DFT results

Calculations on MnFe2Al (F-43m) with r2SCAN-L (remark: not the ground state) yield an atomic volume of 12.4 Å3/atom.